Formula, Symmetry, Case, Theory, Remark, Defect formation enthalpy ΔH_f [eV]
Si6C5Ge, No. 6, "neutral C-site vacancy (VC) (site 3 of 5), 24-atom cell, from the pure elements", r2SCAN-L, doubtful: it includes the strain energy of another functional's geometry, 3.4